Calculated properties

[r²SCAN+rVV10] (110) face of tungsten with a half monolayer of atomic oxygen adsorbed in threefold hollow positions (2×1 periodicity), reaction MoCl5 → MoCl4* + Cl* at a full inhibitor layer of butanethiol (bound by BuSH → C4H9S* + ½ H2; 5.3 per nm²), less one molecule per cell,, lateral cell area: 1.70 nm² (remark: an unconfirmed saddle; the reference layer relaxed to a lower form): atoms-in-molecules (AIM) charge of the reacting W atom at the transition state = 0.52 e, atoms-in-molecules (AIM) charge of the reacting Mo atom at the transition state = 1.85 e, atoms-in-molecules (AIM) charge of the reacting Cl atom at the transition state = -0.61 e